Computed values

Calculations on MnInO3 (P-1) with r²SCAN+U yield a ⟨μ_spin(Mn)⟩ including induced moments of 4 Bohr magnetons. With r2SCAN meta-GGA, we obtain for Co8MnS8 (Fm-3m) a ⟨μ_spin(Co)⟩ including induced moments of 0.96 Bohr magnetons and a ⟨μ_spin(Mn)⟩ including induced moments of 3.66 Bohr magnetons.